Simulation summary

Q: What does CAM-B3LYP give for Ba4SnGeBi4 [Cm] (remark: doubtful: it includes the strain energy of another functional's geometry)?
A: The mixing enthalpy with respect to C2/m Ba2GeBi2 and C2/m Ba2SnBi2 is 3.545 meV per atom.